Simulation summary

Calculations on the gas-phase reaction AlCl2(dmae) → AlCl2 + dmae (dmae: 2-dimethylaminoethoxo) with a collision-limit estimate on ωB97M-V//PBE0-D3(BJ) (remark: not checked against measurements) yield a log10 of the upper limit to the high-pressure-limit rate constant (s⁻¹) at 200 °C of -45.7, a log10 of the upper limit to the high-pressure-limit rate constant (s⁻¹) at 300 °C of -34.1 and a log10 of the upper limit to the high-pressure-limit rate constant (s⁻¹) at 400 °C of -25.9.
With r2SCAN+rVV10, we obtain for the reaction [C5H7O2]* + Hf(OtBu)4 → OtBu* + [C5H7O2]Hf(OtBu)3* (Hf(OtBu)4 = tetrakis(tert-butoxo)hafnium) at a full inhibitor layer of acetylacetone (enol) (bound by Hacac → C5H7O2* + ½ H2; 2.7 per nm²) on clean tungsten (110) surface (A = 1.48 nm² per cell) (remark: not checked against measurements; from a constrained structure, not a true saddle) an ETS − E(separated reactants) of 4.70 eV and an activation energy Ea referenced to the adsorbed state of 5.58 eV.
With LAK with a full core hole on r2SCAN geometries, we obtain for an O atom (neighbours Ga at 1.82 Å (which has 4 O), Zn at 1.98 Å (5 O), Zn at 2.03 Å (4 O), In at 2.24 Å (6 O); 2.3 Å from the defect) at an O vacancy (charge +2; the missing O was bonded to 2 Ga and 2 Zn; nearest metals Ga at 2.1 Å, Zn at 2.2 Å, Zn at 2.3 Å, Ga at 2.3 Å and In at 3.4 Å) in amorphous InGaZnO4 quenched at 3 K/ps (1 eV line broadening, absolute energy scale set by the measured peak of ZnO) (remark: not checked against measurements; a learned potential made the glass) an O K-edge absorption cross section at the 1st of 2 peaks of 0.97 Mb and an O K-edge XAS peak cross-section (peak 2 of 2) of 0.78 Mb.
With harmonic transition-state theory on r2SCAN+rVV10//rev-vdW-DF2, we obtain for the dissociation of adsorbed MoF6 into adsorbed MoF5 and F on NH-precovered Mo(110) (5.3 NH per nm²) (in-plane cell area 1.12 nm²) (remark: the same calculation in rev-vdW-DF2 missed its lab check on clean surfaces' barriers; the layer rearranges into a higher form than its reference, and a lower one may exist; any barrier to entering the layer is left out; DFT didn't follow the whole path; the saddle is mainly another motion than the bond's breaking; may be too fast, as any rise to the separated fragments isn't counted) a log10 of the reactive sticking coefficient at 300 °C, neglecting site blocking by the layer of 0.0.